* tetragonal In2SbS in P4/mmm: TM electronic density of states near the Fermi level (within about 0.2 eV) 0.313 states/eV per atom
* monoclinic CaLa2CoNi in Pm: HSEsol computed band-gap energy 0.0 eV
* monoclinic BaSrHfPtO6 in Cm: MACE-MPA-0 (machine-learned potential) formation enthalpy -2.6 eV per atom
* Zr3S5Te in P3m1, at 3 GPa: LDA electronic density of states near the Fermi level (within about 0.2 eV) 0.221 states/eV per atom
* monoclinic zirconium triselenide in P21/m, -2% [010] uniaxial strain: GFN1-xTB (tight binding) electronic density of states near the Fermi level (within about 0.2 eV) 0.066 states/eV per atom, strain energy per atom 2.783 meV atom⁻¹, uniaxial normal stress (compression negative) -1.949 GPa
* trigonal Al2B in P-3m1: rVV10 electronic density of states near the Fermi level (within about 0.2 eV) 0.425 states/eV per atom, mean magnitude of the group velocity on the Fermi surface 8.723 10⁵ m/s
* triclinic Ag2LiInBr2Cl4 in P1: vdW-DF3-opt1 (remark: doubtful: it includes the strain energy of another functional's geometry) formation enthalpy -1.1 eV per atom
* trigonal Hf2Sn3S10 in P-3m1, strained +3.6% in shear between [11-20] and [0001]: r2SCAN+D3(BJ) strain energy per atom 0.851 meV atom⁻¹, shearing stress (τ) 0.329 GPa
* hexagonal V4SiC2S in P-6m2: PBEsol ρ(300 K) 31 micro-ohm cm
* tetragonal LuNbSi in P4/nmm: HISS lowest zone-center optical phonon frequency (negative if imaginary) 95.26 cm^-1
* monoclinic Sr2Sn4Te5S in C2/m: r2SCAN mean atomic volume 33 Å³/atom
* rhombohedral AuBiS2 in R-3m, +1.5% isotropic strain within the (0001) plane: r2SCAN mean atomic volume 29 Å³/atom